First-principles data

cubic LiRuY2 (No. 225)
functional: MS2
formation energy per atom: -0.22 eV per atom

tetragonal Lu2ScAlO6 (No. 123)
functional: PBEsol
me*: 0.46 mₑ

tetragonal MgSnO2 (No. 99)
functional: LDA
formation energy per atom: -2.00 eV per atom

rhombohedral CdHgTe2 (No. 160)
functional: PBE
atomic volume: 37.0 Å3/atom

CuFeCoAu (Pmm2)
functional: PBE
d_max from Au to its first coordination shell: 3.036 Å

rhombohedral InAlO3 (No. 155), -3.6% biaxial strain in the (10-10) plane
functional: HSE06@PBE
calculated Eg^dir: 4.381 eV

tetragonal La2RuAlO6 (No. 123)
functional: PBEsol
density of states within about 0.2 eV of the Fermi energy: 0.347 states/eV per atom
spin polarization around the Fermi energy: -7.08 %

monoclinic Cs2HgBr4 (No. 4)
functional: r2SCAN
calculated VBM–CBM gap: 2.90 eV

Pb3ZrHf2O9 (Amm2)
functional: SevenNet-l3i5 (machine-learned potential)
formation energy per atom: -2.52 eV per atom

InGaPAs (Cm), +1.5% uniaxial strain along [010], other dimensions held
functional: PET-OMAD-S (machine-learned potential)
elastic strain energy: 1.849 meV atom⁻¹
uniaxial stress (+ tensile, − compressive): 1.628 GPa

fluorite CaF2, +1% uniaxial strain along [001]
functional: PBE
calculated Eg^dir: 7.292 eV
experiment: unstrained CaF2 (fluorite, Fm-3m): smallest direct gap 11.7 eV (single crystal, Γ15-Γ1 interband transition, above exciton peak, reflection spectra)

tetragonal MgPbO2 (No. 129), +0.8% uniaxial strain along [001]
functional: PBE+D3
calculated Eg^dir: 1.828 eV